Simulation summary

DFT-PBE run on Al2InN4Sc in P1, P1 site ordering, fraction of unlike pairs = 67% finished: energy relative to the Pm order = -6.616 meV/atom